First-principles data

* Ag3PS4 (P-43n): r2SCAN meta-GGA pressure coefficient of the band gap dE_g/dP 38.0 meV/GPa, calculated volumetric deformation potential of the energy gap -2.25 eV, calculated volume deformation potential of the minimum direct band gap -2.07 eV, bulk modulus of elasticity 59.2 GPa
* Ni₈Y₃Zn (R3m, rhombohedral): r2SCAN meta-GGA ε1 at 633 nm -5.4, absorptive part ε2 of the complex permittivity for 633 nm light 21
* Ce₂MnO₂Te₂ (C2/m, monoclinic): r2SCAN meta-GGA shortest Mn–O distance 2.07 Å, shortest Ce–O distance 2.35 Å, shortest Mn–Te distance 2.98 Å
* Hf5Zr5Ga6 (Amm2): r2SCAN meta-GGA Hf 5d PDOS at EF (states/eV/Hf atom) 0.99, Zr 4d PDOS at EF (states/eV/Zr atom) 1.03, Ga 4s PDOS at EF (states/eV/Ga atom) 0.006, Ga 4p PDOS at EF (states/eV/Ga atom) 0.13
* FeNbTa (Ima2, orthorhombic): r2SCAN meta-GGA absolute value of the spin moment μS at the Fe site (SOC included) 1.83 μB
* Fr3TlO2 (P21/m): r2SCAN+rVV10 EFG Vzz (Tl) 69.2 ×10²¹ V/m², electric field gradient asymmetry η at the thallium nucleus 0.34
* CuPd₃Zn₁₂ (P4/mmm, tetragonal): r2SCAN meta-GGA shortest Cu–Zn distance 2.64 Å, Zn–Zn nearest-neighbor distance 2.64 Å, shortest Pd–Zn distance 2.68 Å
* Br₆Fr₂Se (Fm-3m, cubic): HSE06 hybrid DFT calculated direct band gap 2.81 eV, calculated electronic band gap Eg with SOC included 2.49 eV, calculated lowest direct energy gap with spin–orbit effects 2.69 eV
* Eu₃H₃O₈V (P2₁/m, monoclinic): r2SCAN meta-GGA worst-axis resistivity scaling figure of merit ρ0 × λ 374 ×10⁻¹⁶ Ω m², degree of spin polarization of the current 100 %
* Ag₃LaS₃ (R-3, rhombohedral): r2SCAN meta-GGA stiffness coefficient c11 90.1 GPa, stiffness coefficient c12 45.6 GPa, stiffness coefficient c13 41.5 GPa, stiffness coefficient c33 90.8 GPa, stiffness coefficient c44 20.2 GPa, stiffness coefficient c14 0.3 GPa
* AuBa₆Sr₂ (Fm-3m, cubic): r2SCAN meta-GGA shortest Ba–Au distance 3.23 Å, shortest Ba–Sr distance 4.57 Å
* CuLa₂MnO₆ (C2/m, monoclinic): r2SCAN+U shifted to the HSE06 gap photon energy at which the direct absorption coefficient reaches 1 μm⁻¹ 3.07 eV, calculated absorption onset relative to the band gap 0.45 eV, photon energy at which the direct absorption coefficient reaches 10 μm⁻¹ 4.30 eV, direct contribution to the absorption coefficient at 589 nm 0.00 per μm, η_max of an ideal 0.5 μm thick solar cell (direct transitions only) 3.2 %